Calculated properties

* Cu2O in Pn-3m, N on O's site next to interstitial H, charge 0: r2SCAN Q_Cu (Bader, single atom at r = 3.3 Å from the defect centre) 0.56 e, mean Bader charge on 2 O atoms at 3.5 Å from the defect centre -1.11 e, Q_O (Bader, single atom at r = 3.6 Å from the defect centre) -1.10 e, Q_Cu (Bader, single atom at r = 3.6 Å from the defect centre) 0.55 e, Q_Cu (Bader, single atom at r = 3.7 Å from the defect centre) 0.55 e, mean Bader charge on 2 Cu atoms at 4.0 Å from the defect centre 0.55 e
* clean Cu(111), surface Cu atom (bonded to 9 Cu, and to Sb of the adsorbate; level with the adsorbate-free surface's top heavy atom; one of 3 alike) beside reacted SbCl3 (split into Sb (on Cu) and 3 × Cl (on Cu)), adsorbed at an areal density of 1.14/nm²: r2SCAN on r2SCAN+rVV10 geometries (remark: other products may be lower) net Bader charge of the copper atom in the ground state -0.08 e, QTAIM charge of Cu in the presence of the core hole, including the hole's charge 0.42 e
* TiN in Fm-3m, Cu migration by the vacancy mechanism, on N's site, paired with a vacancy of N: r2SCAN QTAIM (Bader) net atomic charge of Cu at the saddle point -0.82 e, magnetic moment of Cu at the transition state 0.0 μ_B, saddle-point relaxation volume 14.7 Å^3, closest Cu-N contact in the saddle-point configuration 1.89 angstrom, closest Cu-Ti contact in the saddle-point configuration 2.28 angstrom
* interstitial Cu in amorphous Si2N2O, charge: +1, configurational average over supercells: r2SCAN (remark: a learned potential made the glass; the guest binds to a flaw of the glass in some cells) Bader net charge q_B of Cu at the initial site of the migration path 0.62 e, total magnetic moment in the initial state of migration 0 μ_B, nearest-neighbour distance of Cu in the initial state of migration 1.88 angstrom, strain energy of the glass in the initial state of migration 0.51 eV
* interstitial Cu in amorphous Y2Si2O7, charge state q = -1, lowest-energy site per supercell, averaged over supercells: r2SCAN (remark: a learned potential made the glass) Q_B(Cu) -0.05 e, N↑ − N↓ 0 μ_B
* cubic molybdenum (Mo) in #229, vacancy-assisted Cu migration, substituting for Mo, as a complex with a vacant Mo site: r2SCAN QTAIM charge of Cu in the ground-state configuration -0.37 e, m_Cu, lowest-energy state 0.0 μ_B, defect-induced volume change upon relaxation, lowest-energy state -9.2 Å^3, shortest Cu–Mo interatomic distance in the most stable configuration 2.71 angstrom
* interstitial Cu in amorphous TiB2, initially placed in the largest voids and relaxed, averaged over sites: r2SCAN (remark: a learned potential made the glass) QTAIM charge of Cu at the saddle point of the hop with the smallest migration barrier -0.10 e, QTAIM atomic volume of Cu at the saddle point of the hop with the smallest migration barrier 12.5 Å^3, Cu magnetic moment at the saddle point of the easiest hop 0.0 μ_B, minimum Cu–neighbour separation at the saddle point of the most facile hop 2.02 angstrom
* trigonal niobium subnitride (Nb2N) in #162, interstitial Cu diffusion: r2SCAN QTAIM (Bader) net atomic charge of Cu at the saddle point -0.80 e, magnetic moment of Cu at the transition state 0.0 μ_B, saddle-point relaxation volume 12.9 Å^3, closest Cu-Nb contact in the saddle-point configuration 2.17 angstrom, closest Cu-N contact in the saddle-point configuration 2.72 angstrom